Simulation summary

Task: estimate the PET-OMat-S (machine-learned potential) result for RuCo₃Si₄ in R3, No. 146 (+3% shear, axes [0001] and [11̄00]).
Answer: energy relative to the unstrained structure 3.380 meV per atom and τ_shear 3.169 GPa

Q: What does MACE-MPA-0 (machine-learned potential) give for ordered Ge₀.₄Si₀.₆O₂ in C2, No. 5 (biaxially strained by +0.5% in the (001) plane)?
A: The energy relative to the unstrained structure is 0.273 meV per atom and the mean in-plane normal stress in the tension-positive convention is 0.395 GPa.

Q: What does GGA-PBEsol give for CaCu₂ZrS₄ in Pc, No. 7 (biaxially strained by +2.4% in the (100) plane)?
A: The energy relative to the unstrained structure is 8.956 meV per atom and the mean in-plane normal stress in the tension-positive convention is 3.411 GPa.

Task: estimate the GGA-PBEsol result for ordered CoGe₀.₂₅Si₀.₇₅ in R3, No. 146 (biaxially strained by -1.2% in the (101̄0) plane).
Answer: energy relative to the unstrained structure 4.369 meV per atom and mean in-plane normal stress in the tension-positive convention -5.220 GPa

Q: What does r²SCAN give for inverse spinel magnesium gallate in Imma, No. 74 (-1.6% strain applied along the [010] axis)?
A: The energy relative to the unstrained structure is 2.327 meV per atom and the σ_uniaxial (tensile > 0) is -4.645 GPa.

Task: estimate the GGA-PBE result for CsCl-type RbBr in Pm-3m (+2.25% uniaxial strain along [110], other dimensions held).
Answer: energy relative to the unstrained structure 1.251 meV per atom and σ_uniaxial (tensile > 0) 0.466 GPa

Task: estimate the PET-OMat-S (machine-learned potential) result for Ti₂CrN₃ in Immm, No. 71 (+3% shear, axes [100] and [010]).
Answer: energy relative to the unstrained structure 2.902 meV per atom and τ_shear 3.327 GPa

Task: estimate the GGA-PBEsol result for Sn3GeSi8 in Cm (+2% uniaxial strain along [010], other dimensions held).
Answer: energy relative to the unstrained structure 4.120 meV per atom and σ_uniaxial (tensile > 0) 2.696 GPa

Q: What does GGA-PBE give for Ba3ZrTi2O9 in Pmm2 (+2.25% shear strain between [100] and [010])?
A: The energy relative to the unstrained structure is 2.215 meV per atom and the τ_shear is 2.256 GPa.

Task: estimate the r²SCAN result for cubic STO in Pm3̄m, No. 221 (-4.5% strain applied along the [111] axis).
Answer: energy relative to the unstrained structure 24.75 meV per atom and σ_uniaxial (tensile > 0) -14.62 GPa

Task: estimate the rigid-ion Morse (force field) result for SrBaTi2O6 in P4/mmm (+2% biaxial strain in the (001) plane).
Answer: energy relative to the unstrained structure 6.795 meV per atom and mean in-plane normal stress in the tension-positive convention 4.234 GPa

Task: estimate the r²SCAN result for LiScS₂ in R3̄m, No. 166 (biaxially strained by -3% in the (0001) plane).
Answer: energy relative to the unstrained structure 17.25 meV per atom and mean in-plane normal stress in the tension-positive convention -5.382 GPa

Task: estimate the Stillinger-Weber (force field) result for Zn5S3Se2 in Cm (+3% uniaxial strain along [001]).
Answer: energy relative to the unstrained structure 5.686 meV per atom and σ_uniaxial (tensile > 0) 2.926 GPa

Q: What does GFN1-xTB (tight binding) give for Ga₂AlPAs₂ in I4̄m2, No. 119 (+0.75% strain applied along the [100] axis)?
A: The energy relative to the unstrained structure is 0.338 meV per atom and the σ_uniaxial (tensile > 0) is 0.621 GPa.

Q: What does PET-OMAD-S (machine-learned potential) give for Zr₄Al₂CN in P3̄m1, No. 164 (biaxially strained by -1.2% in the (0001) plane)?
A: The energy relative to the unstrained structure is 3.825 meV per atom and the mean in-plane normal stress in the tension-positive convention is -3.163 GPa.

Q: What does SevenNet-l3i5 (machine-learned potential) give for double perovskite tricalcium tungstate (biaxially strained by +0.8% in the (001) plane)?
A: The energy relative to the unstrained structure is 1.237 meV per atom and the mean in-plane normal stress in the tension-positive convention is 1.840 GPa.

Q: What does GFN1-xTB (tight binding) give for 1T-platinum(IV) sulfide (-3.6% (0001) biaxial strain, out-of-plane dimension fixed)?
A: The energy relative to the unstrained structure is 34.73 meV per atom and the mean in-plane normal stress in the tension-positive convention is -10.72 GPa.

Q: What does LDA give for TaSiC₂ in Pm, No. 6 (+2% (001) biaxial strain, out-of-plane dimension fixed) (remark: doubtful)?
A: The energy relative to the unstrained structure is 13.74 meV per atom.

Q: What does EAM (force field) give for Co₂Ag in I4/mmm, No. 139 (biaxially strained by -3.6% in the (001) plane)?
A: The energy relative to the unstrained structure is 15.38 meV per atom and the mean in-plane normal stress in the tension-positive convention is -5.579 GPa.

Task: estimate the LDA result for BN (boron nitride) in P6₃/mmc, No. 194 (biaxially strained by +1% in the (0001) plane).
Answer: energy relative to the unstrained structure 5.462 meV per atom and mean in-plane normal stress in the tension-positive convention 10.96 GPa

Q: What does MACE-MPA-0 (machine-learned potential) give for Ba₂ZnBi₂ in Ibam, No. 72 (biaxially strained by -3% in the (010) plane)?
A: The energy relative to the unstrained structure is 15.01 meV per atom and the mean in-plane normal stress in the tension-positive convention is -2.207 GPa.

Q: What does MACE-MPA-0 (machine-learned potential) give for Zr3TiO8 in I-42m (+1.5% biaxial strain in the (001) plane)?
A: The energy relative to the unstrained structure is 7.246 meV per atom and the mean in-plane normal stress in the tension-positive convention is 6.613 GPa.

Q: What does Tersoff (force field) give for Ge₁₃Si in R3m, No. 160 (biaxially strained by +1.5% in the (101̄0) plane)?
A: The energy relative to the unstrained structure is 5.417 meV per atom and the mean in-plane normal stress in the tension-positive convention is 2.515 GPa.

Q: What does rVV10 give for ordered W₀.₂₅Mo₀.₇₅S₂ in P6̄m2, No. 187 (-2.4% (0001) biaxial strain, out-of-plane dimension fixed)?
A: The energy relative to the unstrained structure is 18.70 meV per atom and the mean in-plane normal stress in the tension-positive convention is -7.063 GPa.

Task: estimate the PET-OMAD-S (machine-learned potential) result for β-Ga2O3 in C2/m (+1% uniaxial strain along [010]).
Answer: energy relative to the unstrained structure 0.840 meV per atom and σ_uniaxial (tensile > 0) 2.518 GPa

Task: estimate the GFN1-xTB (tight binding) result for fluorite-type cobalt disilicide (+0.5% strain applied along the [111] axis).
Answer: energy relative to the unstrained structure 0.143 meV per atom and σ_uniaxial (tensile > 0) 0.692 GPa

Q: What does SevenNet-0 (machine-learned potential) give for MoCo9 in P-6m2 (+1.6% biaxial strain in the (0001) plane, other dimensions held)?
A: The energy relative to the unstrained structure is 8.504 meV per atom and the mean in-plane normal stress in the tension-positive convention is 7.315 GPa.

Q: What does CHGNet 0.3.0 (machine-learned potential) give for Zn₄InScO₇ in P6₃/mmc, No. 194 (biaxially strained by +3% in the (0001) plane)?
A: The energy relative to the unstrained structure is 16.47 meV per atom and the mean in-plane normal stress in the tension-positive convention is 6.513 GPa.

Q: What does SevenNet-l3i5 (machine-learned potential) give for bcc tungsten (biaxially strained by -1% in the (110) plane)?
A: The energy relative to the unstrained structure is 4.041 meV per atom and the mean in-plane normal stress in the tension-positive convention is -4.044 GPa.

Task: estimate the EAM (force field) result for AgAl in R3̄m, No. 166 (biaxially strained by +2.4% in the (0001) plane) (remark: doubtful: it relaxed to a cell whose proportions differ from the given one's by over 8%).
Answer: energy relative to the unstrained structure 8.749 meV per atom and mean in-plane normal stress in the tension-positive convention 3.169 GPa

Task: estimate the GGA-PBEsol result for ordered HgSe₀.₂₅Te₀.₇₅ in R3m, No. 160 (-4.5% (0001) biaxial strain, out-of-plane dimension fixed).
Answer: energy relative to the unstrained structure 47.23 meV per atom and mean in-plane normal stress in the tension-positive convention -5.550 GPa

Task: estimate the SevenNet-l3i5 (machine-learned potential) result for Hf3Nb4C3N4 in Cm (+1% uniaxial strain along [010]).
Answer: energy relative to the unstrained structure 1.072 meV per atom and σ_uniaxial (tensile > 0) 2.974 GPa